First-principles data

| formula | system | method | remark | result |
|---|---|---|---|---|
| elementary step C2H2* → 2 CH* on HfSi(210) with Si termination (indexed with b < c < a) | - | rev-vdW-DF2 | not checked against measurements | surface reaction energy ΔE, each adsorbate in its own cell 0.03 eV |
| reaction AlH(CH3)2* → Al(CH3)2* + H* on Al-terminated RuAl(100) precovered with 1.9 dmbd per nm² | 1.61 nm² cell, dmbd: 2,3-dimethylbutadiene | r2SCAN+rVV10//rev-vdW-DF2 | this method puts whole depositions too far uphill; the program warned about an electronic state | surface reaction energy ΔE, each adsorbate in its own cell 0.16 eV |
| bare IrO2(110) | etch step *OH + *OH → *O + H2O(g) (H2O forming from OH and a neighbouring OH; once the site has reacted with 2 HBr), 1.20 nm² cell | r2SCAN+rVV10 | not checked against measurements; its electronic state is in doubt; other bonds change too; the initial surface may have a lower form | E_rxn to the separated products, best site found 2.67 eV |
| dissociation of adsorbed H2O2 into 2 adsorbed OH on Mo(110) at a Cl precoverage of 8.9 nm⁻² | lateral cell area: 1.12 nm² | r2SCAN+rVV10//rev-vdW-DF2 | not checked against measurements; an adsorbed state may be short-lived; only a state on top of the layer, and a chemisorbed one may have been missed; the layer rearranges into a higher form than its reference, and a lower one may exist | surface reaction energy ΔE, each adsorbate in its own cell -5.08 eV |
| step in which adsorbed AlH(CH3)2 and adsorbed NiCl2 react to give adsorbed AlH(CH3)2Cl and adsorbed NiCl on Al-terminated NiAl(100) | - | r2SCAN+rVV10//rev-vdW-DF2 | this method puts whole depositions too far uphill; a bond is so stretched that an adsorbate may be little more than its pieces | surface reaction energy ΔE, each adsorbate in its own cell 0.18 eV |
| the reaction Al(CH3)I* → Al(CH3)* + I* on Cu(111) | - | r2SCAN+rVV10//rev-vdW-DF2 | this method puts whole depositions too far uphill; a bond is so stretched that an adsorbate may be little more than its pieces | surface reaction energy ΔE, each adsorbate in its own cell -0.06 eV |
| SiH2I2(ads) → SiHI2(ads) + H(ads) on Si-terminated RhSi(011), MnP structure with axes b < a < c, at an I precoverage of 8.2 nm⁻² | lateral cell area: 1.58 nm² | rev-vdW-DF2 | not checked against measurements; the layer rearranges into a higher form than its reference, and a lower one may exist | surface reaction energy ΔE, each adsorbate in its own cell 1.01 eV |
| InN(0001) with H background coverage around the reaction site | reaction NH2* + H* → NH3(g) (recombinative desorption) at two neighbouring top atoms (In-NH2 and In-H), 75% H coverage of the top-layer atoms, lateral cell area 1.30 nm² | rev-vdW-DF2//r2SCAN+rVV10 | not checked against measurements; the surface rearranged as it relaxed | energy change of reaction, final state = separated products 0.92 eV |
| α-cristobalite SiO2(101) with 4.9 single Si-OH groups per nm² | reaction O-V(NEtMe)3* → O-V(NEtMe)(NMeCHMe)* + HNEtMe (hydrogen transfer between ligands; following O-H* + V(NEtMe)4 → O-V(NEtMe)3* + HNEtMe; the grafted V is bonded to one O of the surface), lateral cell area of 1.63 nm² | r2SCAN+rVV10 | not checked against measurements | energy change of reaction, final state = separated products 1.76 eV; reaction energy including product desorption, at the best site found 1.65 eV; reaction energy to the adsorbed products, before desorption 0.83 eV; energy of desorption of the gaseous product 0.93 eV |
| CF3CHO* dissociation to CF3CO* + H* at the (100) surface of rhodium | - | rev-vdW-DF2 | not checked against measurements | surface reaction energy ΔE, each adsorbate in its own cell -0.66 eV |
| reaction NH3* + O* → NH2* + OH* on the Si/Ti-terminated Ti5Si3(0001) surface | - | RPBE//rev-vdW-DF2 | not checked against measurements; the program warned about an electronic state; an adsorbed atom has sunk below the surface | surface reaction energy ΔE, each adsorbate in its own cell 0.69 eV |
| reaction HfH(NH2)(Cp)* → HfH(NH2)* + (Cp)* on Hf/N-terminated HfN(100) | - | RPBE//rev-vdW-DF2 | this method puts whole depositions too far uphill | surface reaction energy ΔE, each adsorbate in its own cell 1.14 eV |